First-principles data

Compound; System; Functional; Remark; Result
complex of Al(CH₃)₂I with SiH₂ClI formed when Al(CH₃)₂Cl and SiH₂I₂ exchange ligands in the gas phase; singlet state; PBE0-D3(BJ)//ωB97X-D3(BJ); not checked against measurements; enthalpy relative to the separated reactants at 298 K -34.7 kJ mol⁻¹
polar Pca2₁ phase of Hf₀.₅Zr₀.₅O₂ with 3.12 cat.% Si and 3.12 cat.% Ce; mechanically free, single Hf₁₅Zr₁₅SiCeO₆₄ SQS, monodomain, long axis as 1, polarization as 3, sign of P taken from the fluorite reference; DFT-LDA; not checked against measurements; "elastic modulus C11 401 GPa; elastic modulus C22 389 GPa; elastic modulus C33 367 GPa; elastic modulus C23 136 GPa; elastic modulus C13 130 GPa; elastic modulus C12 165 GPa"
O_i in amorphous Ga₂O₃; charge -2, as an oxide ion, with O bonded to Ga at 1.88 Å, Ga at 1.89 Å, Ga at 2.01 Å; r2SCAN meta-GGA; a learned potential made the glass; "highest harmonic LVM wavenumber of the defect in a rigid host 593 1/cm; net Bader charge of that oxygen atom -1.34 e"
the reaction CHCHCHCHCHCH* + O* → CHCHCHCHCCH* + OH* on W(110); -; optB88-vdW//rev-vdW-DF2; not checked against measurements; reaction energy for separately adsorbed reactants and products 0.37 eV
TiN(111), with a full layer of O in the places of the next N, and H on one O in three; band of the symmetric C-H stretch of CH3 bonded to Si (3 modes per cell) at the reacting site after the step O-H* + SiMe3(NMe2) → O-SiMe3* + HNMe2, 0.9 nm² cell; rev-vdW-DF2; "not checked against measurements; an idealized termination; the product may have lower forms"; infrared intensity per cell for polarization perpendicular to the surface 25 km/mol
amorphous organosilicate dielectric (SiCOH) averaging 0.33 methyl groups per silicon atom (simulated as Si₃₀C₁₀O₅₅H₃₀); one HCl molecule, at the transition state in the bottleneck of one simulation cell, centered 1.07 Å from the nearest atom of the unperturbed glass, shortest contact H···O 1.76 Å; r2SCAN+rVV10; "the glass is a bond-switching model; one of the path's saddles is unconfirmed, so the barrier may be too low; the top is approximate, as no saddle converged"; "highest harmonic frequency of the guest (host atoms fixed) 2580 1/cm; harmonic wavenumber ν̃ of the 2nd highest guest mode in a rigid glass matrix 600 1/cm; 3rd highest guest harmonic frequency in the frozen-host approximation 440 1/cm; 4th largest harmonic wavenumber of the guest species with the host immobilized 170 1/cm; 5th largest harmonic wavenumber of the guest species with the host immobilized 70 1/cm"
a shorted capacitor of wurtzite Al0.67Sc0.33N (0001) between Ti-ended TiN(111) electrodes; 8 cation planes thick, ordered alloy with zigzag chains of the rarer cation, rock-salt TiN strained to fit the film, abrupt single-domain model, with Ta in place of the metal of the electrode's first plane at its top interface, at the top electrode; PBEsol with a finer k-mesh on r2SCAN+rVV10 geometries; "the same calculation in r2SCAN+rVV10 missed its lab check; the electrode is strained by up to 5.6%; an electrode reconstructed; includes any change in the interface's bonding"; electron barrier with polarization pointing away from the electrode minus that with it pointing toward the electrode -0.79 eV
La₂Si₂O₇ (amorphous); reaction La-O + HCl → La-Cl + H-O of one molecule with one La-O bond, for cleavage of one 2.16 Å bond chosen for its low final-state energy, with attack on La bound to 6 O and the leaving O bridging 3 La at 127° and 138° to the cleaved bond; PBE0-D3(BJ) on r2SCAN+rVV10 geometries; "a learned potential made the glass; the molecule falls apart with no barrier; the attacked bond doesn't fully break"; calculated HOMO–LUMO gap of the product cell at Γ 6.73 eV